[ωB97M-V//ωB97X-D3(BJ)] gaseous Ti(OtBu)3⁺, cation of: tris(tert-butoxo)titanium: ground-state spin multiplicity = 1
[r2SCAN] amorphous oxide with a metal composition of In:Ga:Zn = 1:3:2, In atom (with a share of the trapped electrons; neighbours O at 2.28, 2.31, 2.48 and 2.55 Å; nearest metal Zn at 3.18 Å; 3.47 Å from the defect) at interstitial H (charge -1; as a hydroxyl; nearest metals Zn at 2.2 Å, Ga at 2.5 Å, Ga at 2.7 Å, In at 2.8 Å and Ga at 3.0 Å) (remark: such values missed their lab check, which had only other elements; a learned potential made the glass; it may ionize in a larger cell; metals trap two of the electrons, and in HSE06 such forms are almost never as stable as charge +1; includes a lasting rearrangement of the glass): quadrupole coupling C_Q of ¹¹⁵In = -229 MHz, field-gradient asymmetry η = 0.81
[ωB97M-V with measured sublimation enthalpies] reaction Mo((CH3)3CN)2(N(CH3)2)2(g) + 14 N2H4(g) → Mo(s) + HN(CH3)2(g) + CH3NCH2(g) + 8 HCN(g) + 22 NH3(g) (remark: this method missed its lab check): reaction enthalpy at 298 K = -11.32 eV
[rev-vdW-DF2] reaction HiPr-amd* → iPr-amd* + H* on Al/Ni-terminated NiAl(110), HiPr-amd: N,N'-diisopropylacetamidine, iPr-amd: N,N'-diisopropylacetamidinate (remark: this method missed its lab check): activation barrier from the adsorbed reactant = 0.60 eV, energy of the transition state relative to the gas-phase reactant = -0.80 eV